The tin-titanium pair (Sn_Hf–Ti_Hf) in monoclinic hafnium oxide (charge +1, spin 1/2, about C1 symmetry, nucleus: Hf with 7 O at 2.03 to 2.23 Å, 2.23 Å from the atom with the most spin) was studied in HSE06 (remark: hardly checked against measurements for such a metal; the isotropic part lacks core polarization), where its principal component of A(¹⁷⁷Hf) with the smallest absolute value equals -12.9 MHz, its principal component of A(¹⁷⁷Hf) with the second-largest magnitude equals -13.4 MHz and its ¹⁷⁷Hf HFC principal value Aii (greatest in magnitude) equals -15.2 MHz.

Within HSE06, the fluorine-lanthanum pair (F_O–La_Hf) in ordered Hf0.5Zr0.5O2 (Pc) (polar orthorhombic phase, Hf and Zr in alternate (001) planes, charge +1, spin 1/2, on the O site with 1 Hf and 2 Zr at a mean 2.11 Å, about C1 symmetry, nucleus: Hf with 7 O at 2.02 to 2.27 Å, 2.1 Å from the atom with the most spin) (remark: a lower, rearranged state exists; the isotropic part lacks core polarization) is found to have a principal component of A(¹⁷⁷Hf) with the smallest absolute value of -24.1 MHz, a principal component of A(¹⁷⁷Hf) with the second-largest magnitude of -25.7 MHz and a ¹⁷⁷Hf HFC principal value Aii (greatest in magnitude) of -27.4 MHz.

Germanium incorporated on the hafnium sublattice in hafnon (hafnium silicate) (charge +1, spin 1/2, about C1 symmetry, nucleus: Hf with 8 O at 2.06 to 2.37 Å, 2.16 Å from the atom with the most spin) was studied in HSE06 (remark: the isotropic part lacks core polarization), where its principal component of A(¹⁷⁷Hf) with the smallest absolute value equals -15.5 MHz, its principal component of A(¹⁷⁷Hf) with the second-largest magnitude equals -16.6 MHz and its ¹⁷⁷Hf HFC principal value Aii (greatest in magnitude) equals -17.4 MHz.